DFT results

formula & case & functional & remark & result \\
\hline
aqueous conversion of [Ce(C2H4O7P2)(H2O)4]⁻ (roughly pentagonal bipyramidal, doublet, ligand bound by 3 phosphoryl O, protonated at alcohol O) to [Ce(C2H5O7P2)(OH)(H2O)4]⁻ (capped octahedral, doublet, ligand bound by 2 phosphoryl O, protonated at alcohol O and phosphoryl O) & balanced by liquid water; ligand, in any protonation state: 1-hydroxyethane-1,1-diphosphonate & PBE0-D3(BJ)/SMD//B3LYP-D4 with no outer waters & not checked against measurements & change in standard Gibbs free energy at 25 °C 21.6 kJ/mol \\
monoclinic (P21/c) HfO2 with Tb on 6.25% of the cation sites and compensating vacancies on 1.56% of the O sites & stress-free, one quasi-random Hf30Tb2O63 cell & PBEsol & not checked against measurements & minimum pseudocubic lattice parameter 5.135 Å; intermediate pseudocubic lattice parameter 5.186 Å; largest of the three pseudocubic cell lengths 5.300 Å \\